crystal; system; theory; remark; result
amorphous indium-gallium oxide (2:1 In:Ga); In atom (bonded to 5 O at 2.08 to 2.16 Å), quenched, defect-free, sample ID 7; r2SCAN with semicore states; "such values missed their lab check, which had only other elements; a learned potential made the glass"; ¹¹⁵In nuclear quadrupole coupling constant (C_Q) 140 MHz
amorphous In-Ga-Zn oxide (In:Ga:Zn = 3:1:1); In atom (bonded to 5 O at 2.04 to 2.48 Å), defect-free, quenched sample 6; LAK on r2SCAN geometries; "such values missed their lab check, which had only other elements; a learned potential made the glass"; ¹¹⁵In nuclear quadrupole coupling constant (C_Q) -351 MHz
amorphous indium-gallium oxide (3:1 In:Ga); "In atom (bonded to 6 O; to 5 O without the defect; 3.26 Å from the defect) at an O vacancy (charge +2; the missing O was bonded to 3 In and 1 Ga; nearest metals In at 2.2 Å, Ga at 2.2 Å, In at 2.3 Å, In at 2.5 Å and In at 3.3 Å)"; HSE06 on r2SCAN geometries; "such values missed their lab check, which had only other elements; a learned potential made the glass; the structure isn't a minimum in HSE06; the sign means little, as η is near 1"; ¹¹⁵In nuclear quadrupole coupling constant (C_Q) -232 MHz
amorphous oxide with a metal composition of In:Ga:Zn = 10:1:1; In atom (bonded to 5 O at 2.10 to 2.29 Å), quenched, defect-free, sample ID 7; r2SCAN with semicore states; "such values missed their lab check, which had only other elements; a learned potential made the glass"; ¹¹⁵In nuclear quadrupole coupling constant (C_Q) 185 MHz
amorphous oxide with a metal composition of In:Ga:Zn = 5:1:3; "In atom (bonded to 5 O and 1 H; to 6 O without the defect; 2.04 Å from the defect) at an O vacancy holding one H (charge +1; as H on metal; the missing O was bonded to 4 In; nearest metals In at 2.0 Å, In at 2.0 Å, In at 2.3 Å, In at 3.6 Å and In at 3.6 Å)"; LAK on r2SCAN geometries; "such values missed their lab check, which had only other elements; a learned potential made the glass"; ¹¹⁵In nuclear quadrupole coupling constant (C_Q) -171 MHz
amorphous In-Zn oxide (In:Zn = 1:1); "In atom (bonded to 6 O; 3.99 Å from the defect) at interstitial H (charge -1; as H on metal; nearest metals Zn at 1.6 Å, In at 1.9 Å, Zn at 2.2 Å, In at 3.2 Å and In at 3.2 Å)"; HSE06 on r2SCAN geometries; "such values missed their lab check, which had only other elements; a learned potential made the glass; usually not the lowest form at this charge"; ¹¹⁵In nuclear quadrupole coupling constant (C_Q) -184 MHz
amorphous oxide with a metal composition of In:Ga:Zn = 4:1:1; In atom (bonded to 5 O at 2.06 to 2.47 Å), quenched, defect-free, sample ID 5; r2SCAN with semicore states; "such values missed their lab check, which had only other elements; a learned potential made the glass"; ¹¹⁵In nuclear quadrupole coupling constant (C_Q) 314 MHz
In2O3 with an amorphous structure; "In atom (neighbours O at 2.05, 2.06, 2.07 and 2.11 Å; nearest metal In at 3.32 Å; 2.23 Å from the defect) at an O vacancy (charge +2; the missing O was bonded to 3 In; nearest metals In at 2.1 Å, In at 2.2 Å, In at 2.5 Å, In at 3.4 Å and In at 3.8 Å)"; HSE06 on r2SCAN geometries; "such values missed their lab check, which had only other elements; a learned potential made the glass"; "¹¹⁵In nuclear quadrupole coupling constant (C_Q) 337 MHz; electric-field-gradient (EFG) asymmetry η 0.39"
amorphous oxide with a metal composition of In:Ga:Zn = 3:2:1; "In atom (bonded to 6 O; 3.54 Å from the defect) at an O vacancy holding one H (charge +1; as H on metal; the missing O was bonded to 2 In and 2 Ga; nearest metals Ga at 1.8 Å, Ga at 2.1 Å, In at 2.5 Å, In at 2.6 Å and In at 3.6 Å)"; LAK on r2SCAN geometries; "such values missed their lab check, which had only other elements; a learned potential made the glass"; ¹¹⁵In nuclear quadrupole coupling constant (C_Q) 160 MHz
amorphous In-Zn oxide (In:Zn = 2:1); "In atom (bonded to 4 O and 1 H; to 5 O without the defect; 1.91 Å from the defect) at interstitial H (charge -1; as H on metal; nearest metals In at 1.8 Å, In at 1.9 Å, In at 3.0 Å, In at 3.4 Å and Zn at 3.7 Å)"; HSE06 on r2SCAN geometries; "such values missed their lab check, which had only other elements; a learned potential made the glass; usually not the lowest form at this charge; includes a lasting rearrangement of the glass"; ¹¹⁵In nuclear quadrupole coupling constant (C_Q) 103 MHz
amorphous In-Ga oxide (In:Ga = 1:1); "In atom (neighbours O at 2.11, 2.15, 2.17, 2.28 and 2.31 Å; H at 1.77 Å; nearest metal Ga at 3.04 Å; 1.77 Å from the defect) at interstitial H (charge -1; as H on metal; nearest metals In at 1.8 Å, In at 2.1 Å, Ga at 2.7 Å, In at 3.2 Å and Ga at 3.4 Å)"; HSE06 on r2SCAN geometries; "such values missed their lab check, which had only other elements; a learned potential made the glass; usually not the lowest form at this charge; includes a lasting rearrangement of the glass; the sign means little, as η is near 1"; "¹¹⁵In nuclear quadrupole coupling constant (C_Q) 271 MHz; electric-field-gradient (EFG) asymmetry η 0.92"
amorphous oxide with a metal composition of In:Ga:Zn = 2:3:1; "In atom (bonded to 5 O; 3.22 Å from the defect) at an O vacancy (charge 0; the missing O was bonded to 1 In and 2 Ga; nearest metals Ga at 1.7 Å, Ga at 1.8 Å, In at 2.6 Å, In at 3.2 Å and Zn at 3.5 Å)"; LAK on r2SCAN geometries; "such values missed their lab check, which had only other elements; a learned potential made the glass"; ¹¹⁵In nuclear quadrupole coupling constant (C_Q) 129 MHz